Crystal, Space group, System, Theory, Remark, Result
an isolated pair of neutral Cl atoms, -, "lowest electronic state found, spin-unrestricted", scalar-relativistic r2SCAN, -, net number of unpaired spins (0.45 Å apart) 0.00; net number of unpaired spins (0.5 Å apart) 0.00; net number of unpaired spins (0.6 Å apart) 0.00; net number of unpaired spins (0.7 Å apart) 4; net number of unpaired spins (0.8 Å apart) 4; net number of unpaired spins (0.9 Å apart) 0.00
AlCl₃ on clean Pd(111), -, "adsorbed as the whole molecule, 0.95 per square nanometre", rev-vdW-DF2, "the same calculation in r2SCAN+rVV10 missed its lab check; counts from the monomer, though the vapour can be largely dimers", adsorption energy (negative if bound) -1.96 eV
dissociative attachment process e + SiH₃(OH) → H⁻ + SiH₂(OH) in the gas phase, -, -, CCSD(T)//ωB97X-D3(BJ), not checked against measurements, thermochemical threshold energy at 0 K 3.22 eV
dissociation of adsorbed HF into adsorbed F and H on Ru(0001) with 9.8 preadsorbed O atoms per nm², -, slab cell with a surface area of 1.02 nm², optB88-vdW//rev-vdW-DF2, the same calculation in rev-vdW-DF2 missed its lab check on clean surfaces' barriers, activation barrier from the adsorbed reactant 0.99 eV; reverse activation barrier from the separately adsorbed products 0.75 eV; energy of the transition state relative to the gas-phase reactant 0.51 eV
otherwise H-covered Si(001) with a (2×1) reconstruction, -, "reaction Si2H6(g) → SiH3* + SiH3* (dissociative adsorption; SiH3 goes to the Si atom and SiH3 to the C atom) at the two atoms of one dimer (bare Si and bare C), in-plane supercell area 2.36 nm²", RPBE//r2SCAN+rVV10, r2SCAN+rVV10 missed its lab check on barriers, activation barrier (from the adsorbed state) 0.57 eV; transition-state energy (relative to the separated reactants) 0.88 eV; reverse barrier 2.52 eV; overall barrier (largest rise from any state to a later one) 0.88 eV
O₃* → O₂* + O* on Rh(111) precovered with 9.9 O/nm², -, slab cell with a surface area of 1.01 nm², optB88-vdW//rev-vdW-DF2, "the same calculation in rev-vdW-DF2 missed its lab check on clean surfaces' barriers; the layer rearranges into a higher form than its reference, and a lower one may exist; it may split as it lands; the saddle has no imaginary mode on a rigid slab; the search may have missed a lower arrangement of the layer", activation barrier from the adsorbed reactant 0.16 eV
beta-silicon nitride, -, In substitutional on Si, HSE06 hybrid DFT, a lower state may be missing; not checked against measurements, zero phonon line (electron capture at charge 0) 5.13 eV; relaxation energy (electron capture at charge 0) 0.86 eV; mean phonon energy (electron capture at charge 0) 88 meV; lower bound on the Huang Rhys factor (electron capture at charge 0) 9.8; classical barrier to nonradiative capture (electron capture at charge 0) 5.27 eV; emission peak if radiative (electron capture at charge 0) 4.27 eV
gaseous SiCl3(OSiH3)⁺, -, "doublet, cation of: trichloro(siloxy)silane", ωB97X-D3(BJ), -, zero-point energy 0.940 eV
alpha-quartz SiO2, P3221, "F on O's site next to P on Si's site, charge -2, atom: P with 2 O at 1.67 Å and 1 Si at 2.44 Å, part of the defect", HSE06 ΔSCF on r2SCAN geometries, "such values missed their lab check, which had only other elements", core-level P 2p binding-energy shift (relative to P on Si's site at charge +1) -7.38 eV
layered hexagonal (held flat) ZnO with Mg on 33.3% of the cation sites, -, "clamped to the wurtzite phase's (0001) plane at +2% biaxial strain, one quasi-random Zn32Mg16O48 cell", r2SCAN meta-GGA, not checked against measurements, energy relative to the wurtzite film 104.7 meV per formula unit
the reaction Ir(CH2CHCH2)* → Ir(CH2CHCH)* + H* on Al/Ir-terminated IrAl(110), -, -, r2SCAN+rVV10//rev-vdW-DF2, the same calculation in rev-vdW-DF2 missed its lab check, activation barrier from the adsorbed reactant 0.72 eV
unsupported 8-cation-layer HfO₂ (111) slab cleaved from the monoclinic P21/c phase, -, 4 O replaced by 2 F apiece on each surface per 49 Å² cell, r2SCAN+rVV10, not checked against measurements, "surface energy (mean of both faces, relative to the crystal and free HF and H2O at 0 K) -0.73 J/m2; energy relative to the bulk monoclinic (P21/c) phase and free HF and H2O at 0 K -138.1 meV per cation; energy change from the bare film (per O replaced by 2 F, taking up HF and giving off H2O, negative if favorable) -1.865 eV; magnitude of the difference between its faces' vacuum levels 0.00 eV; change in ionisation energy from the bare film (from the bulk band edge, mean of both faces) 2.56 eV"
gaseous CH3C(CH2)NC(CH3)NCCH2, -, 10 Pa diluted in 100 Pa N₂, unimolecular rate theory on CCSD(T)//PBE0-D3(BJ), the same calculation in ωB97M-V missed its lab check on main-group rates; faster routes may be missing, log10 of an upper bound on the total one-step unimolecular decomposition rate in s⁻¹ (100 °C) -12.3; log10 of an upper bound on the total one-step unimolecular decomposition rate in s⁻¹ (200 °C) -5.5; log10 of an upper bound on the total one-step unimolecular decomposition rate in s⁻¹ (300 °C) -1.1; log10 of an upper bound on the total one-step unimolecular decomposition rate in s⁻¹ (400 °C) 2.0; temperature at which an upper bound on the total one-step unimolecular decomposition rate reaches 0.01 s⁻¹ 275 °C
pair of neutral S and Xe atoms in vacuum, -, "lowest state identified, atoms colliding head-on, vs. initial relative kinetic energy", scalar-relativistic Hartree-Fock, not checked against measurements, distance of closest approach (at 1000 eV) 0.588 Å; distance of closest approach (at 3000 eV) 0.3933 Å
a-Al₂O₃ functionalized with OH at 7.2 groups/nm², -, "intact adsorbed HfF4, adsorbed at a surface density of 0.90 × 10¹⁴ per cm²", r2SCAN on r2SCAN+rVV10 geometries, "one small patch, and a learned potential made the glass; the surface is metastable, as it has a lower form; a bond of the surface opens", shift of the vacuum level by the adsorbate (relative to the adsorbate-free surface) 1.16 eV
"beryllium-doped HfO₂ in the polar Pca2_1 phase, Be on 6.25% of cation sites with compensating V_O on 3.12% of O sites", -, "0 GPa, Hf₃₀Be₂O₆₂ quasirandom supercell, single configuration", HSE06 hybrid DFT, not checked against measurements, lattice constant a 5.228 Å; lattice constant b 5.045 Å; lattice constant c 5.065 Å
gas-phase dissociative ionization e⁻ + Y(tBu)Cl2 → Y(tBu)Cl + Cl⁺ + 2 e⁻, -, -, ωB97M-V//ωB97X-D3(BJ), not checked against measurements, thermochemical threshold energy at 0 K 18.44 eV
amorphous InGaZnO₄ cooled from the melt at 3 K/ps, -, "Zn atom (neighbours O at 1.80, 1.85 and 1.99 Å; nearest metal Zn at 2.85 Å; 2.4 Å from the defect) at an O vacancy (charge +2; the missing O was bonded to 2 In, 1 Ga and 1 Zn; nearest metals In at 2.3 Å, Zn at 2.4 Å, In at 2.4 Å, Ga at 2.7 Å and Zn at 3.2 Å)", r2SCAN ΔSCF, "not checked against measurements; a learned potential made the glass; without the cell's charged background, about 0.2 eV higher per unit of positive charge", core-level Zn 2p binding-energy shift (relative to its element's mean in the defect-free film) 1.09 eV
"ytterbium-doped Hf₀.₅Zr₀.₅O₂ in the polar Pca2_1 phase, Yb on 18.8% of cation sites with compensating V_O on 4.69% of O sites", -, "0 GPa, Hf₁₃Zr₁₃Yb₆O₆₁ quasirandom supercell, single configuration", HSE06 hybrid DFT, not checked against measurements; the polar phase is strongly distorted, mean optical permittivity 4.35
(11-20) facet of α-AlF₃, -, "reaction Al(acac)3* → Al vacancy + Al(acac)3(g) at a top Al atom (originally bonded to 5 F), 1.39 nm² slab cell", r2SCAN+rVV10, not checked against measurements; a state may be metastable, desorption energy of the etch product 4.61 eV
"Ge(100)-(2×1), OH + H on every dimer, non-alternating (all OH on the same side of the dimer row)", -, "reaction O-H* + SiH3(NiPr2) → O-SiH3* + HNiPr2 (first ligand exchange), in-plane supercell area 1.28 nm²", ωB97M-V//r2SCAN+rVV10 with a CCSD(T) cluster correction, r2SCAN+rVV10 missed its lab check on barriers; a higher saddle may lie on the way; includes a rearrangement after desorption, "overall barrier (largest rise from any state to a later one, desorption included) 0.59 eV"
Ag substituting for one Al atom in the outermost atomic layer of Al-terminated Al₃Ta(110), -, -, rev-vdW-DF2, this method missed its lab check on pure metals, "substitution energy (Ag taken from solid Ag, Al returned to solid Al) 0.50 eV; segregation energy (from the like site 5.3 Å deep, negative if this site is favored) -0.42 eV"
cubic Sc2O3, Ia-3, "vacancy of O, in its lowest form at each charge", DD-r2SCAN, not checked against measurements, lowest principal value of the elastic dipole (positive if it expands the crystal) (charge 0) -0.4 eV; middle principal value of the elastic dipole (positive if it expands the crystal) (charge 0) -0.1 eV; highest principal value of the elastic dipole (positive if it expands the crystal) (charge 0) 1.0 eV
the gas-phase dissociative electron attachment e⁻ + SiF3(acac) → SiF2(acac)⁻ + F, -, acac: acetylacetonato, ωB97M-V//ωB97X-D3(BJ), not checked against measurements, thermochemical threshold energy at 0 K 4.67 eV
bare (111)-oriented iridium surface, -, "C atom (in C2H6N; bonded to 3 H and N; one of 2 alike) of the adsorbed product of the step SiMe3* → SiMe2* + Me* (earlier: SiMe3(NMe2) dissociates at its bond to NMe2), adsorbed at a surface density of 0.98 × 10¹⁴ per cm²", r2SCAN ΔSCF on r2SCAN+rVV10 geometries, "its lab check passed, but had no case like this; the product may have lower forms", "core-level C 1s binding energy (from the Fermi level, calibrated to one measured line) 284.91 eV"
gas-phase reaction Ta(OtBu)5 → Ta(OH)(OtBu)4 + Me2C=CH2, -, -, ωB97M-V, not checked against measurements, activation enthalpy at 298 K (one step) 199.8 kJ/mol; Gibbs energy of activation at 298 K and 1 bar (one step) 200 kJ/mol; Gibbs energy of activation at 500 K and 1 bar (one step) 200 kJ/mol; Gibbs energy of activation at 700 K and 1 bar (one step) 199 kJ/mol; activation entropy at 298 K and 1 bar (one step) -1 J/(mol K)
amorphous InGaZnO_x (In/Ga/Zn molar ratio 1/1/4), -, "O atom (bonded to 3 In and 1 Ga; 3.26 Å from the defect) at interstitial H (charge -1; as a hydroxyl; nearest metals Zn at 2.3 Å, In at 2.6 Å, Ga at 2.7 Å, In at 2.8 Å and Ga at 2.8 Å)", HSE06 on r2SCAN geometries, "such values missed their lab check; a learned potential made the glass; it may ionize in a larger cell; metals trap two of the electrons, and in HSE06 such forms are almost never as stable as charge +1", quadrupole coupling C_Q of ¹⁷O -2.01 MHz
Mo2N, I41/amd, Ti on Mo's site, r2SCAN meta-GGA, "not checked against measurements; the host's order may not be its lowest; the perfect host can distort, which makes this less sure; may not be converged with the cell's size", solution energy (against bulk Ti and bulk Mo) -2.50 eV
β-gallium(III) oxide, C2/m, "Tc substitutional on Ga, on Ga bonded to 6 O at 2.00 Å on average, magnetization 3 μB per cell at charge +1 and 2 μB per cell at charge 0", HISS, the host also self-traps holes; such values missed their lab check, emission width at 0 K (hole capture at charge 0) 0.56 eV
nitrogen-doped germanium (Fd-3m) with a substitutional dopant concentration of 2.0×10²⁰ cm⁻³ (0.463 at.%), -, "regularly spaced neutral dopants, constrained to the pristine r2SCAN cell, no SO coupling, CBM assigned to the L point", LAK on r2SCAN geometries, not checked against measurements, calculated mean energy of the minority-spin impurity band in the gap (above the valence band edge) 0.51 eV; calculated bottom of the minority-spin impurity band in the gap (above the valence band edge) 0.18 eV; calculated top of the minority-spin impurity band in the gap (above the valence band edge) 0.59 eV; filling of the minority-spin impurity band in the gap 10 %; share on N of the minority-spin impurity band in the gap 9 %; share on N's neighbors of the minority-spin impurity band in the gap 27 %
Co_W-V_Se defect pair in a free-standing 2H-WSe₂ monolayer, -, -, rev-vdW-DF2, -, most stable charge with Fermi level in mid gap 0.00 e
ζ-niobium(V) oxide, -, Ru at an interstitial site, HSE06 hybrid DFT, a lower state may be missing; less sure for a partly filled d or f shell; the host's gap is unsure; this method missed its lab check, transition level above valence band (+2/+1) 3.78 eV; transition level below conduction band (+2/+1) 0.39 eV